## AuMn2CoO4 (Pmmm)
MACE-MPA-0 (machine-learned potential) results
lowest optical phonon at the zone centre (negative if imaginary): 48.71 cm⁻¹

## ordered Sn0.25Si0.75 (P3m1)
PET-MAD-S 1.6 (machine-learned potential) results
lowest optical phonon at the zone centre (negative if imaginary): 49.48 cm⁻¹